DFT results

* ZnScGaO4 (space group P2/m): DFT-HSE06 minimum direct CB1–CB2 splitting near the CBM (HSE06, up to 5 eV) 1.62 eV